compound  space group  method  result
Rb8Ga5H15  Fd-3  r²SCAN  r2SCAN gap without SOC 3.24 eV
NpH2  Fm-3m  r²SCAN  magnitude of the Np spin magnetic moment with spin-orbit coupling 3.07 μB
CsNiPaS3  P2_1/m  r²SCAN+rVV10  electronic density of states N(E_F) with SO coupling 0.50 per eV per atom
Sc2ZrRh  P4/mmm  r²SCAN  Sc–Rh nearest-neighbor distance 2.78 Å; Sc–Zr nearest-neighbor distance 3.23 Å
ordered Hg0.5Cd0.5Se  Pmn2_1  r²SCAN+rVV10  average Bader volume of Hg 27.2 Å3; average Bader volume of Cd 22.2 Å3; average Bader volume of Se 32.7 Å3
TiNbMn4  R3m  r²SCAN  R(450 nm) 54 %; R(550 nm) 60 %; R(633 nm) 59 %; R(650 nm) 59 %
NaPu2F8  P-1  r²SCAN+U  volume per atom 13.8 Å^3/atom
LiAlSi4O10  P2/c  r²SCAN  CBM effective mass 0.54 m0